DFT results

LiCu3Zr2O6 (P63/mcm) by r²SCAN -> mass density 5.06 g/cm^3, ΔE vs. competing phases 61 meV per atom, E_coh per atom 5.74 eV per atom
Ag8GdIn7Se4Te12 (#1) by r2SCAN+rVV10 -> G 11 GPa, elastic modulus 30 GPa
Au2IrNa3Sn3 (#189), (21-31)-oriented surface by r²SCAN -> E_surf 0.7 J m-2
O7SrTe2 (#144) by r²SCAN -> mass density 5.52 g/cm^3, ΔE vs. competing phases 68 meV per atom, E_coh per atom 4.10 eV per atom
CsKO4PbTi (#146) by DD-r2SCANH with spin-orbit coupling -> theoretical electronic band gap 6.4 eV
B27Hf12Rb (#191) by r²SCAN -> net spin moment 0.0 μB per atom
CuGe7O32V8 (#8) by HSE -> mass density 5.39 g/cm^3, ΔE vs. competing phases 44 meV per atom
Cs2HfS4Zn (#70) by r2SCAN+rVV10 -> B0 19 GPa
ordered Ga0.5Al0.5Te (#140) by r2SCAN+rVV10 -> net spin moment 0.0 μB per atom
Tm3Pd2In3 (P-62m) by r²SCAN (remark: 4f moments left out) -> net spin moment 0.0 μB per atom
Co3Nb2Rh3 (#229) by r²SCAN -> mass density 10.37 g/cm^3, ΔE vs. competing phases 45 meV per atom, E_coh per atom 5.70 eV per atom, density of states at the Fermi level 0.70 per eV per atom
CSi3W2Zr3 (#193), (21-30)-oriented surface by r²SCAN -> work function φ 4.5 eV